DFT-PBEsol gives AgCl in P63mc a Voigt–Reuss–Hill shear modulus of 1.96 GPa, a Young's modulus E in the Hill approximation of 5.79 GPa, a c11 of 45.61 GPa, a c12 of 41.60 GPa and a c13 of 36.99 GPa. In experiments on AgCl (Fm-3m), the Young's modulus is 20 GPa. In experiments on AgCl (rock salt, Fm-3m), the shear modulus is 7.94 GPa (295 K, Hill average of single-crystal elastic constants, ultrasonic pulse).
SevenNet-l3i5 (machine-learned potential) predicts that MoZn₃ in Pm3̄m, no. 221 (using the TiZn₃ cell parameters) has a Voigt–Reuss–Hill shear modulus of 29.92 GPa, a Young's modulus E in the Hill approximation of 82.93 GPa, a c11 of 134.7 GPa, a c12 of 114.5 GPa, a c44 of 59.50 GPa and a ν (Hill average) of 0.386.
PET-OMat-S (machine-learned potential) predicts that PtPdGeSi in Pm has a Voigt–Reuss–Hill shear modulus of 49.53 GPa and a Young's modulus E in the Hill approximation of 133.3 GPa.
DFT-PBEsol gives NaNbSe₂ in P6₃/mmc, no. 194 a Voigt–Reuss–Hill shear modulus of 42.11 GPa, a Young's modulus E in the Hill approximation of 104.5 GPa, a c11 of 135.4 GPa, a c12 of 40.40 GPa and a c13 of 35.36 GPa.
PET-OMat-S (machine-learned potential) predicts that Ti₄ZnPbC₂ in P6̄m2, no. 187 has a Voigt–Reuss–Hill shear modulus of 71.13 GPa, a Young's modulus E in the Hill approximation of 176.9 GPa, a c11 of 244.2 GPa, a c12 of 75.16 GPa, a c13 of 54.51 GPa and a c33 of 188.9 GPa.
DFT-PBEsol gives ST12 germanium a Voigt–Reuss–Hill shear modulus of 47.08 GPa, a Young's modulus E in the Hill approximation of 112.0 GPa, an energy relative to the lonsdaleite phase of 85.10 meV/atom, a ν (Hill average) of 0.189 and an empirically estimated Vickers hardness of 7.110 GPa. Measurements on Ge (Fd-3m) find a shear modulus of 54.8 GPa, a Young's modulus of 132 GPa, a Poisson's ratio of 0.26 (296 K) and a microindentation hardness of 800 kgf/mm² (single crystal).
PBE+D3(BJ) predicts that phosphorus(V) fluoride in I4/m, no. 87 has a Voigt–Reuss–Hill shear modulus of 9.07 GPa, a Young's modulus E in the Hill approximation of 22.83 GPa, a c11 of 8.02 GPa, a c12 of 6.82 GPa and a c13 of 4.22 GPa.
MACE-MPA-0 (machine-learned potential) gives Cu₂InGaO₄ in P3̄m1, no. 164 a Voigt–Reuss–Hill shear modulus of 43.81 GPa, a Young's modulus E in the Hill approximation of 118.1 GPa, a c11 of 176.9 GPa, a c12 of 83.60 GPa, a c13 of 87.22 GPa and a c33 of 336.9 GPa.